Calculated properties

Formula, Symmetry, System, Functional, Remark, Result
magnesium chromite, Fd-3m, (1 0 0)-oriented surface, "PET-MAD, on structures that it relaxed and DFT didn't", "on (100), next to Cr", "barrier to splitting gaseous CO2 by a learned potential, which relaxed the structures 0.42 eV; barrier to splitting adsorbed CO2 by a learned potential, which relaxed the structures 0.93 eV; transition-state energy for splitting CO2 by a learned potential, which relaxed the structures 0.42 eV; energy of CO2's fragments side by side by a learned potential, which relaxed the structures -0.39 eV"
NiIn8Te6, Fm-3m, (1 0 0)-oriented surface, "PET-MAD, on structures that it relaxed and DFT didn't", "on the NiIn4Te2 side of (100), C next to Ni, O to In and Ni", "barrier to splitting gaseous CO2 by a learned potential, which relaxed the structures 0.60 eV; barrier to splitting adsorbed CO2 by a learned potential, which relaxed the structures 0.96 eV; transition-state energy for splitting CO2 by a learned potential, which relaxed the structures 0.60 eV; energy of CO2's fragments side by side by a learned potential, which relaxed the structures -0.90 eV"
MnPd2, Pnma, (0 1 3)-oriented surface, "PET-MAD, on structures that it relaxed and DFT didn't", "on (013), with the saddle 1.28 eV below the gas", "barrier to splitting gaseous CO2 by a learned potential, which relaxed the structures 0.00 eV"